bare (110) face of RuAl, surface Ru atom (bonded to 6 Al and 4 Ru, and to C of the adsorbate; level with the adsorbate-free surface's top heavy atom; one of 2 alike) beside reacted CF (split into C (on Al and Ru) and F (on Al and Ru)), surface coverage 1.00 nm⁻² / PBEsol ΔSCF on r2SCAN+rVV10 geometries (remark: its lab check passed, but had no case like this; other products may be lower) / binding energy offset of the ruthenium 3d5/2 photoemission peak from the substrate's own peak: 0.46 eV